Simulation summary

Ba2CaAu2 in P4/mbm, 197Au Mössbauer spectrum; r²SCAN; quadrupole splitting (Au) -1.02 mm/s; field gradient Vzz (Au) -9.34 ×10²¹ V/m²; field gradient's asymmetry (Au) 0.42
Ti$_{4}$AuZn$_{5}$ in C2/m, 197Au Mössbauer effect; r²SCAN; quadrupole splitting (Au) -2.39 mm/s; field gradient Vzz (Au) -19.8 ×10²¹ V/m²; field gradient's asymmetry (Au) 0.93
K$_{2}$AuVS$_{4}$ in Fddd, 197Au Mössbauer effect; r2SCAN+rVV10; quadrupole splitting (Au) -1.65 mm/s; field gradient Vzz (Au) -15.5 ×10²¹ V/m²; field gradient's asymmetry (Au) 0.15
La5Ir2Au in I4/mcm, 197Au Mössbauer spectrum; r²SCAN; quadrupole splitting (Au) -1.09 mm/s; field gradient Vzz (Au) -10.3 ×10²¹ V/m²; field gradient's asymmetry (Au) 0.00
Ca$_{3}$Pd$_{2}$Au in Cmmm, 197Au Mössbauer effect; r²SCAN; quadrupole splitting (Au) 0.07 mm/s
Sr2MgIr2Ga in Ibam, 193Ir Mössbauer spectrum; r²SCAN; quadrupole splitting (Ir) -0.79 mm/s; field gradient Vzz (Ir) -4.49 ×10²¹ V/m²; field gradient's asymmetry (Ir) 0.96
Ba3Au2Al3 in Cmcm, 197Au Mössbauer spectrum; r²SCAN; quadrupole splitting (Au) 2.78 mm/s; field gradient Vzz (Au) 25.0 ×10²¹ V/m²; field gradient's asymmetry (Au) 0.54
Cs$_{2}$AuBr$_{4}$ in P4/mmm, 197Au Mössbauer effect; r2SCAN+rVV10; quadrupole splitting (Au) 2.23 mm/s; field gradient Vzz (Au) 21.1 ×10²¹ V/m²; field gradient's asymmetry (Au) 0.00
AuZn$_{2}$Sn$_{4}$ in R$\bar{3}$m, 197Au Mössbauer effect; r²SCAN; quadrupole splitting (Au) 0.04 mm/s; field gradient Vzz (Au) 0.41 ×10²¹ V/m²; field gradient's asymmetry (Au) 0.00
ScMgIr$_{4}$ in F$\bar{4}$3m, 193Ir Mössbauer effect; r²SCAN; quadrupole splitting (Ir) -3.20 mm/s; field gradient Vzz (Ir) -20.7 ×10²¹ V/m²; field gradient's asymmetry (Ir) 0.00
La2IrZn in P21/m, 193Ir Mössbauer spectrum; r²SCAN; quadrupole splitting (Ir) 3.26 mm/s; field gradient Vzz (Ir) 21.2 ×10²¹ V/m²; field gradient's asymmetry (Ir) 0.04
TaPd8Au2 in C2/m, 197Au Mössbauer spectrum; r²SCAN; quadrupole splitting (Au) 0.21 mm/s; field gradient Vzz (Au) 1.70 ×10²¹ V/m²; field gradient's asymmetry (Au) 0.98